crystal  case  method  remark  result
interstitial H in the near-interface region of a pseudomorphic In0.5Ga0.5P/GaAs(001) heterostructure  5.3 Å into the In0.5Ga0.5P from interface 1, bonded to 1 P at charge +1, bonded to 1 Ga at charge -1  HSE06 hybrid DFT  one site in one model; this method missed its lab check  isotropic hyperfine coupling constant A_iso of the 115In nucleus with the most spin density, charge state 0 2668.2 MHz
As-vacancy defect near the interface of pseudomorphically strained In0.5Al0.5As on In0.5Ga0.5As(001)  9.5 Å into the In0.5Ga0.5As from interface 2, at a site bonded to 2 Ga + 2 In  HSE06 hybrid DFT  one site in one model; this method missed its lab check  isotropic hyperfine coupling constant A_iso of the 115In nucleus with the most spin density, charge state +2 397.6 MHz
O vacancy near the Al2O3/In-terminated InP(001) interface  0.1 Å into the amorphous Al2O3 from interface 1, the upper cation-terminated (001) face of InP against Al2O3, at a site bonded to 1 Al + 2 In  HSE06 hybrid DFT  one site in one model; this method missed its lab check  isotropic hyperfine coupling constant A_iso of the 115In nucleus with the most spin density, charge state +1 612.1 MHz
Ga vacancy near the Al2O3/In0.5Ga0.5As(001) (As-terminated) interface  2.4 Å into the In0.5Ga0.5As from interface 1, the upper As-terminated (001) face of In0.5Ga0.5As against Al2O3, at a site bonded to 4 As  HSE06 hybrid DFT  one site in one model; the carrier is trapped on other atoms nearby; this method missed its lab check  isotropic hyperfine coupling constant A_iso of the 115In nucleus with the most spin density, charge state -2 4045.9 MHz
C replacing O, plus added H, near the interface of an amorphous HfO2 layer on amorphous In3GaZn2O8  2.5 Å into the amorphous In3GaZn2O8 from interface 1  HSE06 hybrid DFT  one site in one model; the passivant doesn't stay bonded at the defect; its depth differs with its charge; this method missed its lab check  isotropic hyperfine coupling constant A_iso of the 115In nucleus with the most spin density, charge state +4 2028.4 MHz